HSE06 hybrid DFT gives L12 ThRh3 a ΔHf of -0.86 eV atom⁻¹. In the lab, ThRh3 (Pm-3m) shows a formation enthalpy of -321.7 kJ/mol (cubic, 298 K).